First-principles data

formula	symmetry	case	functional	result
beta-HfMo2O8	C2/c	-3% axial strain in the [100] direction	DFT (PBEsol)	minimum optical phonon frequency ω_min at the Γ point (imaginary modes negative) 69.88 1/cm
Mg2Y3Sn	P-3m1	-	DFT (PBEsol)	minimum optical phonon frequency ω_min at the Γ point (imaginary modes negative) 75.79 1/cm; ab-plane electron-phonon resistivity at 300 K 66.67 μΩ·cm; e-ph resistivity at 300 K (I ∥ c) 37.44 μΩ·cm; λ_ep 0.287; electron mean free path at 300 K 5.567 nm